Computed values

We ran MS2 on Pt₂SrBaO₆ [P3m1] and found that its electron effective mass m* is 2.39 mₑ. When SnW₂TaS₈ [P3m1] (+2% [112̄0] uniaxial strain) is calculated with rev-vdW-DF2, the near-Fermi-level density of states (DOS, window half-width ≈ 0.4 eV) is 0.230 states/eV per atom, the energy relative to the unstrained structure is 3.900 meV per atom and the tension-positive uniaxial stress is 3.291 GPa.